We ran hybrid DFT (HSE06) on monoclinic Ti2IrGe2 (C2/m, No. 12) and found that its density of states within about 0.2 eV of the Fermi level is 0.410 states/eV per atom.
When a rhombohedral Li4ZnN2(11-20) slab (R-3m, No. 166) (9.0 Å film) is calculated with hybrid DFT (HSE06), the surface energy is 0.83 J/m².
When monoclinic PbCd3S4 (Cm, No. 8) is calculated with DFT-PBEsol (remark: doubtful), the hole mass (harmonic mean over directions) is 0.776 m_e.
When a neutral tin self-interstitial (Sn_i) in tetragonal Ba2AgZn3Sn4 (P-4m2, No. 115) (30-atom cell) is calculated with hybrid DFT (HSE06), the density of states within about 0.4 eV of the Fermi level is 0.225 states/eV per atom.
We ran rVV10 on a 2D form of trigonal Hf3S4Se2 (P31m, No. 157) (3 layers) and found that its electron affinity is 5.19 eV.
When a neutral missing indium atom (v_In) (next to 3 In and 2 Zn) in tetragonal BaZnIn6 (P4/mmm, No. 123) (32-atom cell) is calculated with HISS, the density of states within about 0.4 eV of the Fermi level is 0.268 states/eV per atom.
When a neutral nitrogen self-interstitial (N_i) in monoclinic Zr7C3N4 (C2/m, No. 12) (42-atom cell, from the pure elements) is calculated with PET-OMAD-S (machine-learned potential), the formation energy is 2.33 eV.
When hexagonal PtAg15 (P-6m2, No. 187) is calculated with DFT (r2SCAN), the lattice constant a is 5.786 Å and the lattice constant c is 9.473 Å.
We ran DFT-PBEsol on a neutral missing oxygen atom (v_O) (site 1 of 3) in monoclinic Sr3IrO6 (P21/c, No. 14) (40-atom cell, from the pure elements) (remark: not the ground state) and found that its formation energy is 2.90 eV.
We ran rev-vdW-DF2 on the (010) surface of Zr2ZnSi (Amm2) (7.6 Å film) (remark: doubtful: it includes the strain energy of another functional's geometry) and found that its surface energy is 2.25 J/m².
We ran r2SCAN+rVV10 on a palladium dopant on a chromium site (Pd_Cr) in A15 Cr3Si (1 in 24) and found that its substitution energy is 1.51 eV.
When a 2D form of tetragonal LaOAt (P4/nmm, No. 129) (1 layer) is calculated with HSE06+D3, the theoretical smallest direct gap is 4.447 eV.
When the (110) surface of RbIO3 (Pmn21) (10.9 Å film) is calculated with MACE-MPA-0 (machine-learned potential), the surface energy is 0.24 J/m².
We ran r2SCAN+SOC on neutral interstitial xenon (Xe_i) in trigonal Sr2YS3 (P-3m1, No. 164) (24-atom cell) and found that its density of states within about 0.4 eV of the Fermi level is 0.242 states/eV per atom.
We ran DFT-PBEsol on a monoclinic In3Al2P3Sb2(010) slab (Cm, No. 8) (4.2 Å film) and found that its theoretical smallest direct gap is 1.728 eV.
When a neutral missing tungsten atom (v_W) in cubic ZrNbW4 (F-43m, No. 216) (24-atom cell) is calculated with DFT-PBEsol, the density of states within about 0.4 eV of the Fermi level is 0.665 states/eV per atom.
We ran DFT (r2SCAN) on Zr4RhCu3 (R-3m) and found that its lattice constant a is 4.610 Å and its lattice constant c is 22.65 Å.
We ran DFT (r2SCAN) on tetragonal Pt2CuAl2 (P4/mbm, No. 127) and found that its lattice constant a is 7.254 Å and its lattice constant c is 2.807 Å.
When a sodium dopant on a magnesium site (Na_Mg) in tetragonal MgV2O4 (I41/amd, No. 141) (1 in 4) is calculated with DFT-PBEsol (remark: not the ground state), the substitution energy is 1.35 eV.
When a monoclinic FeAsO4(010) slab (12.2 Å film) is calculated with HISS (remark: not the ground state), the net magnetic moment is 0.83 μB per atom.
When tetragonal InAg6Al (P4/mmm, No. 123) is calculated with MS-PBEl, the reflectance at 589 nm is 77.48 %, the extinction coefficient at 589 nm is 3.955, the refractive index at 193 nm is 1.088 and the extinction coefficient at 193 nm is 1.530.
When a trigonal Y2Pt4InGa(10-10) slab (P-3m1, No. 164) (7.7 Å film) is calculated with r2SCAN+D3(BJ), the work function is 3.82 eV.
We ran hybrid DFT (HSE06) on hexagonal Ag2V3S6Se (P-62m, No. 189) and found that its density of states within about 0.4 eV of the Fermi level is 0.359 states/eV per atom.
We ran DFT-PBEsol on a calcium dopant on an iron site (Ca_Fe) in tetragonal FeIr3 (P4/mmm, No. 123) (1 in 8) and found that its density of states within about 0.4 eV of the Fermi level is 1.045 states/eV per atom, its spin polarisation near the Fermi level is 3.72 %, its net spin moment of the cell is 2.839 μB and its largest spin moment on one atom is 2.442 μB.